First-principles data

## NbOCl3 (niobium oxide trichloride) (space group P-42_1m, no. 113)
r2SCAN+rVV10 results
Pugh's ductility index (B/G): 1.50
longitudinal wave velocity: 3.26 km/s
transverse acoustic velocity: 1.94 km/s
Debye-averaged speed of sound: 2.14 km/s
Debye temperature (ΘD): 225 K
κ_min: 0.49 W/m·K

## NaSm2IrO6 (space group P2_1/c, no. 14)
DFT-r2SCAN results
absolute local spin moment on Ir with SOC included and 4f moments omitted: 0.74 μ_B

## NaSn(HPO4)F (space group Pnma, no. 62)
r2SCAN+rVV10 results
remark: elastically unstable
11 component of the elastic stiffness tensor in Voigt notation: 65.2 GPa
12 component of the elastic stiffness tensor in Voigt notation: 17.5 GPa
13 component of the elastic stiffness tensor in Voigt notation: 20.8 GPa
22 component of the elastic stiffness tensor in Voigt notation: 112 GPa
23 component of the elastic stiffness tensor in Voigt notation: 17.0 GPa
33 component of the elastic stiffness tensor in Voigt notation: 67.2 GPa

## Sr2RhRuO8 (space group P1, no. 1)
DFT-r2SCAN results
45 component of the elastic stiffness tensor in Voigt notation: 2.9 GPa
46 component of the elastic stiffness tensor in Voigt notation: -2.1 GPa
56 component of the elastic stiffness tensor in Voigt notation: 10.8 GPa